First-principles data

crystal, space group, case, theory, result
In3GaSb4, Cm, -, DFT (PBE), volume 34.9 Å³ per atom
PbFCl-type BrFSr, -, -3% axial strain in the [110] direction, PBE+D3(BJ), mean electron mass 0.34 electron masses
Cu3InNi3Sn, #25, -, DFT (PBEsol), net moment 0.03 μB per atom
O4SiTi, #186, constrained to the SnSiO4 lattice, DFT-LDA, calculated band gap 3.58 eV